With PBEsol, we obtain for a neutral cobalt monovacancy (site 3 of 4) in intermetallic TiTaCo$_4$Pt$_2$ (space group Pmm2, No. 25) (32-atom cell, from the pure elements) a formation enthalpy of 2.38 eV.

With rev-vdW-DF2, we obtain for a neutral rhodium monovacancy in rhodium zinc tin silicide Rh$_4$Zn$_2$SnSi (space group P4/mmm, No. 123) (32-atom cell, from the pure elements) (remark: doubtful: it includes the strain energy of another functional's geometry) a formation enthalpy of 1.26 eV.

With PBEsol, we obtain for a neutral O vacancy in AcScO3 (space group R-3c) (40-atom cell, from the pure elements) a formation enthalpy of 6.38 eV.

With PBEsol, we obtain for a neutral scandium monovacancy (next to 6 Cu, 2 Mg and 6 Sc) in intermetallic MgSc$_6$Cu$_5$ (space group Cmmm, No. 65) (36-atom cell, from the pure elements) a formation enthalpy of 0.65 eV.

Calculations on a neutral C vacancy in TiTa2AlC2 (space group P63/mmc) (48-atom cell, from the pure elements) with PBEsol yield a formation enthalpy of 2.05 eV.

With r2SCAN, we obtain for a neutral oxygen monovacancy (site 2 of 8) in calcium lanthanum titanium oxide CaLa$_3$Ti$_4$O$_{12}$ (space group Pm, No. 6) (40-atom cell, from the pure elements) a formation enthalpy of 6.59 eV.

With SOGGA, we obtain for a neutral tellurium monovacancy (site 3 of 5) in In$_2$Sb$_2$SeTe$_5$ (space group Cm, No. 8) (30-atom cell, from the pure elements) (remark: doubtful: it includes the strain energy of another functional's geometry) a formation enthalpy of 1.51 eV.

With r2SCAN, we obtain for a neutral In interstitial in Au7AgIn6Sn2 (space group Pmm2) (32-atom cell, from the pure elements) a formation enthalpy of 1.31 eV.

With PBEsol, we obtain for neutral zirconium on the ruthenium site in intermetallic ScZrRu$_2$ (space group Fm-3m, No. 225) (32-atom cell, from the pure elements) a formation enthalpy of 2.38 eV.

With r2SCAN, we obtain for neutral lead on the tellurium site (next to 4 Pb and 2 Sn) in lead tin telluride PbSnTe$_2$ (space group Pmma, No. 51) (32-atom cell, from the pure elements) a formation enthalpy of 1.72 eV.

With vdW-DF2, we obtain for neutral scandium on the yttrium site (site 3 of 3) in yttrium scandium gallium nitride Y$_3$Sc$_2$GaN$_6$ (space group Cm, No. 8) (36-atom cell, from the pure elements) (remark: doubtful: it includes the strain energy of another functional's geometry) a formation enthalpy of -0.66 eV.

Calculations on a neutral palladium monovacancy (next to 10 Pd and 2 Y) in intermetallic YPd$_7$ (space group Fm-3m, No. 225) (32-atom cell, Pd-rich) with HSE06 (remark: doubtful: it includes the strain energy of another functional's geometry) yield a formation enthalpy of 1.24 eV.

Calculations on a neutral F interstitial in La2H2Cl3I (space group P3m1) (32-atom cell, from the pure elements) with rVV10 yield a formation enthalpy of -1.78 eV.

Calculations on neutral interstitial cadmium in magnesium cadmium sulfide MgCd$_5$S$_6$ (space group R3, No. 146) (24-atom cell, from the pure elements) with r2SCAN+D3(BJ) yield a formation enthalpy of 2.44 eV.

Calculations on a neutral gallium monovacancy (site 1 of 3) in InGa$_5$AsSb$_5$ (space group P2, No. 3) (24-atom cell, from the pure elements) with OFR2 (remark: doubtful: it includes the strain energy of another functional's geometry) yield a formation enthalpy of 2.14 eV.

Calculations on a neutral P-on-In antisite in InGa3P4 (space group P-4m2) (32-atom cell, from the pure elements) with LDA (remark: doubtful: it includes the strain energy of another functional's geometry) yield a formation enthalpy of 2.29 eV.

With r2SCAN, we obtain for a neutral phosphorus monovacancy (next to 1 Ga and 3 In) in In$_2$Ga$_4$P$_3$Sb$_3$ (space group P3m1, No. 156) (48-atom cell, from the pure elements) a formation enthalpy of 2.75 eV.

Calculations on a neutral indium monovacancy (site 2 of 4) in In$_4$Ga$_2$PAs$_5$ (space group P1, No. 1) (36-atom cell, from the pure elements) with PET-MAD-S 1.6 (machine-learned potential) yield a formation enthalpy of 3.95 eV.

Calculations on neutral copper on the yttrium site (14-fold site) in intermetallic Y$_6$CuBi$_2$ (space group P31m, No. 157) (27-atom cell, from the pure elements) with r2SCAN yield a formation enthalpy of 1.08 eV.

With PET-OMat-S (machine-learned potential), we obtain for a neutral calcium monovacancy (next to 2 Ag, 6 Ca and 6 Pd) in intermetallic Ca$_6$Pd$_5$Ag (space group Cmmm, No. 65) (36-atom cell, from the pure elements) a formation enthalpy of 1.63 eV.

With PBEsol, we obtain for a neutral iridium monovacancy in intermetallic Mg$_3$Y$_4$Ir (space group P4/mmm, No. 123) (32-atom cell, from the pure elements) a formation enthalpy of 1.86 eV.

With r2SCAN, we obtain for a neutral U vacancy in Cs2UO2Cl4 (space group C2/m) (36-atom cell, from the pure elements) (remark: doubtful: it includes the strain energy of another functional's geometry) a formation enthalpy of 16.20 eV.

With r2SCAN+rVV10, we obtain for a neutral Se-on-Rh antisite in NaRhSe2 (space group R-3m) (28-atom cell, from the pure elements) (remark: doubtful: it includes the strain energy of another functional's geometry) a formation enthalpy of 2.50 eV.

Calculations on neutral copper at an interstitial site in beryllium diphosphide (space group P2$_1$/c, No. 14) (24-atom cell, Be-rich) with SG4 yield a formation enthalpy of 1.23 eV.